Calculated properties

a Σ9(221) grain boundary in Cu with O in hole 1, in a 2-fold cell / LDA (CP2K, on a learned potential's structure) / area-specific resistance (ASR): 0.556 fΩ m²